DFT results

When Te$_{At}$ in GeBrAt [P3m1, trigonal] (1 out of 9) is calculated with optPBE-vdW (remark: doubtful: it includes the strain energy of another functional's geometry), the substitution energy is 1.33 eV.

When Y$_2$ScIrGa$_3$Sn$_2$ [Amm2, orthorhombic] is calculated with DFT-HSE06, the ΔE$_f$ is -0.81 eV per atom.

When the (10-10) surface of molybdenum chromium ruthenium nitride Mo$_2$CrRuN$_4$ [P-3m1, trigonal] (slab thickness = 9.7 Å) is calculated with DFT-r2SCAN (remark: doubtful: the reference from which the result counts may be unsound), the surface energy is 1.28 J/m2.

We ran DFT-PBEsol on ordered PtSe$_{0.5}$S$_{0.5}$ [P4$_2$, tetragonal] and found that its mixing enthalpy with respect to P42/m PtS and P42/m PtSe is 33.45 meV/atom.

We ran TASK on the (1 0 0) surface of calcium chromium nitride Ca$_2$CrN$_3$ [P-1, triclinic] (slab thickness = 4.7 Å) and found that its conduction band minimum below the vacuum level is 1.12 eV.

We ran TPSSh on Si$_{As}$ (site 3 of 4) in In$_2$AlPAs$_2$ [P3m1, trigonal] (1 out of 16) and found that its computed energy of the lowest unoccupied state relative to the highest occupied state is 0.000 eV.

We ran PET-OMat-S (machine-learned potential) on the (11-20) surface of GeSi6C [R3m] (3.7 Å film) and found that its surface energy is 0.93 J/m2.

We ran DFT-PBEsol on the (10-11) surface of WRh3 [P63/mmc] (12.7 Å film) and found that its surface energy is 3.27 J/m2.

When Rh$_{In}^{0}$ (site 3 of 3) in Ca$_2$RhIn$_8$ intermetallic [P4/mmm, tetragonal] (33 atoms per supercell, pure elements as reference) is calculated with DFT-HSE06 (remark: doubtful: it includes the strain energy of another functional's geometry), the ΔE$_f$ is 0.42 eV.

When a neutral Ga-on-Zn antisite in BaZn2GaP [I4mm] (25-atom cell, from the pure elements) is calculated with DFT-r2SCAN, the ΔE$_f$ is 0.20 eV.

When In$_2$GeTe$_6$(0 1 0) [C2/c, monoclinic] (slab thickness = 13.4 Å) is calculated with DFT-r2SCAN, the vacuum work function is 4.83 eV.

We ran DFT-r2SCAN on ordered In$_{0.5}$Ga$_{0.5}$AlBSb$_3$ [P1, triclinic] and found that its ΔE$_f$ is 0.10 eV per atom.